DFT results

[HSE06] ZnCrP2O7 (space group P-1) (remark: the magnetic order is undecided): maximum on-site magnetic moment = 3.11 Bohr magnetons, magnetization = 0.38 T, ferromagnetic stabilization energy relative to the lowest competing magnetic order = -1 meV per magnetic atom
[r²SCAN] YCuAl2 (space group R-3m), (01-12) surface: r2SCAN molecular adsorption energy of CH4 = -0.33 eV
[r2SCAN+rVV10] Ti3SiN (space group Cmcm): enthalpy of formation = -1.33 eV per atom
[r²SCAN] MnNi3Ge2 (space group P63/mmc), (10-14) surface: surface formation energy = 1.33 J/m²
[r²SCAN] AgCuCdSiTe4 (space group I-4): K0 = 49 GPa
[CCSD(T) on pairs of molecules (with Hartree-Fock, MP2 and D4 for the rest)] C4N6 (space group Cmce): coupled-cluster CCSD(T) lattice energy E_latt = 88.1 kJ mol⁻¹
[r2SCAN+U+rVV10] molybdenum sesquioxide (space group R-3c): mean atomic volume = 11.9 Å³/atom
[an optimally tuned hybrid with spin-orbit coupling] ordered Mg0.5Cd0.5GeAs2 (space group I-4): theoretical band-gap energy = 1.06 eV
[r²SCAN] magnesium aluminum oxide spinel (space group Fd-3m), (311) surface (remark: may be polar): surface formation energy = 2.04 J/m²; vs measured: MgAl2O4 (spinel, Fd-3m): mean surface energy 1.8 J/m² (surface enthalpy, derived indirectly, oxide melt solution calorimetry)
[r²SCAN] Sc3Ni6Pb5 (space group Immm), neutral missing nickel atom (VNi), nickel-rich environment: E_f = -0.23 eV
[r²SCAN] IrNb15S32 (space group P1): mean atomic volume = 20.8 Å³/atom
[r²SCAN] Zr40Al10C20N (space group Amm2), without spin polarization: density = 5.87 g/cm3, atomisation energy per atom = 6.67 eV per atom, N(EF) = 0.46 per eV per atom
[HSE06] CsLi7(P2O7)2 (space group P-1): theoretical band-gap energy = 7.27 eV
[r²SCAN] Ca2FeN2 (space group C2/m): mean atomic volume = 15.6 Å³/atom
[the study of adsorption in HSE06+D4 (starting from r2SCAN's structures)] NdCu2Ga2 (space group I4/mmm), (112) surface: S adsorption energy (HSE06+D4) = -2.11 eV
[r²SCAN] Nb6PdPt (space group Pm-3), (110) surface: surface formation energy = 2.73 J/m²
[r²SCAN] Mg5Pd6Bi (space group Cmmm): K0 = 103 GPa
[r²SCAN] Y5Cu2 (space group C2/c): density = 5.08 g/cm3, decomposition energy (negative if stable) = 18 meV/atom, atomisation energy per atom = 4.19 eV per atom, N(EF) = 0.86 per eV per atom
[r2SCAN+rVV10] BaCdBi2 (space group I4/mmm): mean atomic volume = 33.5 Å³/atom
[HSE06] Ba2SbH (space group P4/nmm): theoretical smallest direct gap = 1.19 eV
[r²SCAN] Hf2CdC (space group P6_3/mmc): density = 11.39 g/cm3, atomisation energy per atom = 5.99 eV per atom, N(EF) = 0.38 per eV per atom
[PBEsol against the same mixture relaxed again] Th5OsPt4 (space group I4/m), compare: mixture: PBEsol energy relative to the mixture of competing phases = 27 meV/atom
[HSE06] ordered Hg0.4Cd0.6Se0.2S0.8 (space group Cm): theoretical smallest direct gap = 1.14 eV, theoretical Eg (with SOC) = 1.11 eV
[the study of doping limits (r2SCAN+rVV10, against HSE06's band edges)] defect chalcopyrite zinc thiogallate: n-type doping limit below the conduction band minimum = 0.82 eV, EF − EV at the p-type doping limit = 1.11 eV